Compound, Case, Functional, Remark, d(Ti–O) between the attacked and leaving atoms [Å], d(Ti–H) between the attacked atom and the attacking atom from the molecule [Å], Distance between the attacking H of the molecule and the transferred H [Å], r(leaving O···transferred H) [Å]
non-crystalline SrTiO3, "reaction Ti-O + H2 → Ti-H + H-O of one molecule with one Ti-O bond, at one 1.98 Å bond picked for a low transition state, with the attacked Ti bonded to 5 O, and the leaving O to 3 Ti and 1 Sr at angles of 96°, 107° and 156° to the bond, in the product", r2SCAN+rVV10, a learned potential made the glass; other bonds change too; reducing the cations instead may be far more favourable; the attacked bond doesn't fully break, 2.25, 2.02, 3.12, 0.99